Computed values

| crystal | symmetry | system | functional | remark | energy of formation [eV/atom] |
|---|---|---|---|---|---|
| Nb7Ni | No. 166 | - | SevenNet-l3i5 (machine-learned potential) | - | 0.06 |
| LaLu2O4 | No. 63 | - | SevenNet-0 (machine-learned potential) | - | -3.36 |
| La4PdIrSn8 | Cm | - | DFT-r2SCAN | - | -0.78 |
| NiRhTe | F-43m | - | SOGGA | - | -0.01 |
| Ti2HfC | P63/mmc | - | RPA@r²SCAN | doubtful: it includes the strain energy of another functional's geometry | -0.45 |
| Mo2CrS2Se4 | P3m1 | - | r²SCAN+rVV10 | not the ground state; doubtful | -0.70 |
| Zr5C4O | No. 71 | - | SevenNet-0 (machine-learned potential) | - | -1.26 |
| As2Sb2Te3 | No. 166 | - | DFT-HSE06 | doubtful: it includes the strain energy of another functional's geometry | 0.00 |
| NbW3S2Se6 | P-6m2 | - | r²SCAN+D3(BJ) | doubtful: it includes the strain energy of another functional's geometry | -0.78 |
| Y3ScBi4O12 | No. 6 | - | rev-vdW-DF2 | doubtful: it includes the strain energy of another functional's geometry | -2.45 |
| Nb2W2CN2 | No. 5 | C2 configuration | PET-MAD-S 1.6 (machine-learned potential) | - | -0.52 |
| Ba3ScMn2O9 | No. 164 | - | AM05 | doubtful: it includes the strain energy of another functional's geometry | -2.56 |